compound  symmetry  theory  energy of formation [eV/atom]
monoclinic HfSnO4  P2/c, monoclinic  PBE0  -2.65